1. HfO2 [Pca21], Si on Hf's site next to Si on Hf's site: HSE06 metastable (-/0) thermodynamic transition level above the valence band edge 5.57 eV, metastable (-/0) thermodynamic transition level below the conduction band edge 0.52 eV, metastable (2-/-) thermodynamic transition level above the valence band edge 3.49 eV, metastable (2-/-) thermodynamic transition level below the conduction band edge 2.59 eV